| Crystal | Case | Functional | Remark | C_Q(¹⁷O) [MHz] |
|---|---|---|---|---|
| InGaZnO₄ in a low-density amorphous state at 4.75 g/cm³ | O atom (bonded to 1 In and 3 Zn at 1.96 to 2.15 Å), quenched, defect-free, sample ID 6 | HSE06 on r2SCAN geometries | such values missed their lab check; a learned potential made the glass | -1.88 |